Cl6 Li2 Zr1 [R-3] by rVV10 => enthalpy of formation -2.05 eV/atom